DFT results

Si dangling bond back-bonded to two Si and one O near the interface of the HfO₂/SiO₂/Si(001) stack, 0.6 Å into the Si from interface 1, the upper (001) face of Si against SiO2, total charge 0, reaction: Si• + HF → Si-F + H by HSE06 (remark: one path at one site in one model; the molecule starts bonded to another atom; the released atom ends up bonded, not free; not checked against measurements) => initial-state energy, E_IS, with the lone neutral dangling bond and HF in the gas phase as the energy zero -0.85 eV
gaseous SnHCl⁻, doublet, anion of: chlorohydridotin by ωB97X-D3(BJ) => d(Sn–H) 1.794 Å, d(Sn–Cl) 2.510 Å, angle Cl-Sn-H 93 °
Zn at the (11-23)[1-100] symmetric tilt grain boundary in hcp Ru, one solute atom per 0.83 nm² by PBEsol (remark: the same calculation in r2SCAN missed its lab check) => solute segregation energy to the lowest-energy site from a substitutional site in bulk Ru (negative if bound) -0.92 eV
gas-phase dissociation ZrCpH2⁻ → ZrCpH + H⁻ by ωB97M-V//ωB97X-D3(BJ) (remark: not checked against measurements) => dissociation energy at 0 K 2.92 eV
InGaZnO₄ (amorphous, low density, 5.53 g/cm³), Ga atom (bonded to 4 O; 2.81 Å from the defect) at interstitial H (charge +1; as a hydroxyl; nearest metals Ga at 2.4 Å, In at 2.7 Å, Ga at 2.8 Å, Zn at 2.9 Å and Ga at 2.9 Å) by LAK on r2SCAN geometries (remark: such values missed their lab check; a learned potential made the glass) => quadrupole interaction constant C_Q of the ⁷¹Ga nucleus -11.8 MHz
a-Al₂O₃ (7.2 OH/nm²), reaction [C5H7O2]* + Ru(EtCp)2 → EtCp* + [C5H7O2]Ru(EtCp)* (Ru(EtCp)2 = bis(ethylcyclopentadienyl)ruthenium) at a full inhibitor layer of acetylacetone (enol) (bound by Hacac + OH* → C5H7O2* + H2O; 3.6 per nm²), surface cell area 1.11 nm² by optB88-vdW//r2SCAN+rVV10 (remark: not checked against measurements; a surface atom is drawn up, over an unknown barrier; crowded by its periodic images; from a constrained structure, not a true saddle; one patch of a glass that a learned potential made; the slab has a lower form) => E_a from the adsorbed state 4.04 eV
gas-phase reaction Rh(EtCp)(cod) + NH3 → Rh(NH2)(cod) + EtCpH, cod: 1,5-cyclooctadiene by PBE0-D3(BJ) => imaginary frequency of the transition state (absolute value) 328 1/cm, N-H distance of the breaking bond at the TS 1.725 Å, Rh-C distance of the breaking bond at the TS 3.349 Å, R_TS(C-H) for bond formation 1.169 Å, R_TS(Rh-N) for bond formation 2.036 Å
NiCp(NO) adsorbed on Ni-terminated δ-Ni2Si(100) (axes b < a < c) by detailed balance with unit sticking on rev-vdW-DF2 (remark: this method missed its lab check on binding energies) => base-10 logarithm of the desorption rate constant in s⁻¹ at 200 °C -13.4, base-10 logarithm of the desorption rate constant in s⁻¹ at 300 °C -8.0, base-10 logarithm of the desorption rate constant in s⁻¹ at 400 °C -4.2
gas-phase dissociative electron attachment e⁻ + Mo(EtCp)(NO) → Mo(NO) + EtCp⁻ by B2GP-PLYP-D3(BJ)//ωB97X-D3(BJ) (remark: not checked against measurements; a ground state's spin is unsure; spin-contaminated) => thermochemical reaction threshold ΔE(0 K) 2.13 eV
a 5-layer stack of MoS2 in AbA BaB CbC BaB AbA stacking, sites lettered from the bottom, anions in capitals by r2SCAN+rVV10 => interlayer gap d between layers 1 and 2 from the bottom, measured between facing atomic planes 3.117 Å, interlayer gap d between layers 2 and 3 from the bottom, measured between facing atomic planes 3.091 Å, interlayer gap d between layers 3 and 4 from the bottom, measured between facing atomic planes 3.091 Å, interlayer gap d between layers 4 and 5 from the bottom, measured between facing atomic planes 3.117 Å
loss of H⁺ from [WO₂Cl₂(OH)(H₂O)]⁻ to give [WO₂Cl₂(OH)₂]²⁻ in aqueous solution by ωB97M-V/SMD//B3LYP-D4 with no outer waters and a literature proton hydration energy (remark: this method missed its lab check; the method's mean absolute error on like measurements is 4.1 log units) => pKa value at 25 °C 3.2, Δ_rG° at 25 °C 18.4 kJ mol⁻¹
aqueous conversion of [Zn(C2H4NO2)2(H2O)2] (octahedral, singlet, ligand bound by 2 amine N and 2 carboxyl O) to [Zn(C2H4NO2)2(H2O)] (trigonal bipyramidal, singlet, ligand bound by 2 amine N and 2 carboxyl O), balanced by liquid water; ligand, in any protonation state: glycinate by ωB97M-V/SMD//B3LYP-D4 with 12 explicit outer waters and a learned potential's vibrations (remark: not checked against measurements; unsure by about 10 kJ/mol) => ΔG°(25 °C) 7.0 kJ mol⁻¹
the reaction NH3* → NH2* + H* on Ir(111) precovered with 5.8 NH per nm², 1.03 nm² cell by rev-vdW-DF2 => length of the breaking N-H bond in the transition state 1.64 Å, imaginary frequency of the transition state (magnitude, rigid slab) 527 1/cm, net Bader charge on the adsorbate in the activated complex -0.17 e, zero-point energy correction to the forward activation energy -0.21 eV
the gas-phase reaction SbCl3(OMe2) → SbCl3 + Me2O by PBE0-D3(BJ) (remark: not checked against measurements; a ligand is only loosely held) => enthalpy of bond dissociation at 298 K 34.1 kJ mol⁻¹, reaction entropy at 298 K and 1 bar 138 J/(mol K)
MoO₂NCl adsorbed on the Mo/N-terminated (001) surface of β-Mo₂N by rev-vdW-DF2 => nearest-neighbour distance from adsorbate Mo to surface Mo 2.68 Å, closest Cl(ads)–Mo(surf) contact 2.46 Å, closest N(ads)–Mo(surf) contact 1.92 Å, closest O(ads)–Mo(surf) contact 1.89 Å, internal Mo-Cl bond length of the adsorbate 2.65 Å, internal Mo-N bond length of the adsorbate 1.81 Å
gaseous MoCl2I⁻, anion of: dichloroiodomolybdenum by ωB97M-V//ωB97X-D3(BJ) => multiplicity of the electronic ground state 5